{"formula": "Co3AgCu3", "sg": "P63mc", "xc": "r²SCAN", "near-Fermi-level density of states (DOS, window half-width ≈ 0.4 eV) [states/eV per atom]": 0.496, "spin polarization near the Fermi level [%]": -46.11, "max. atomic spin moment ms [Bohr magnetons]": 2.045}
{"formula": "NiGe", "sg": "P4/nmm", "case": "(001) surface, 14.4 Å film", "xc": "r²SCAN", "remark": "doubtful", "near-Fermi-level density of states (DOS, window half-width ≈ 0.2 eV) [states/eV per atom]": 0.482}
{"formula": "N2ScY", "sg": "C2/m", "case": "N-site O (next to 5 Sc and 1 Y), 1 out of 16", "xc": "HSE06", "computed largest energy gap near the Fermi level [eV]": 1.049, "computed HOMO-LUMO gap [eV]": 0.000}
{"formula": "RuTa2", "sg": "I4/mmm", "xc": "r2SCAN+SOC", "mean atomic volume [Å³ per atom]": 16.5}
{"formula": "CrNbRuTa", "sg": "P4mm", "xc": "MS-PBEl", "near-Fermi-level density of states (DOS, window half-width ≈ 0.2 eV) [states/eV per atom]": 0.353, "mean carrier speed at the Fermi energy [10⁵ m/s]": 4.363}
{"formula": "Nb3Te4", "sg": "P63/m", "case": "Br substituting for Te (6-fold site), 1 in 16", "xc": "AM05", "remark": "doubtful: it includes the strain energy of another functional's geometry", "substitution energy E_sub [eV]": 0.49}
{"formula": "AuInSc", "sg": "P-62m", "case": "neutral vacancy on the Au sublattice (next to 6 In and 3 Sc), 27-atom supercell, referenced to the pure elements", "xc": "SevenNet-l3i5 (machine-learned potential)", "E_form [eV]": 0.66}
{"formula": "zinc(II) selenide(100) surface", "sg": "Pmmn", "case": "4.0 Å thick layer", "xc": "HSE03", "ionization energy [eV]": 6.57, "measured": "ZnSe (F-43m): ionisation energy 6.82 eV (vacuum-cleaved surface)"}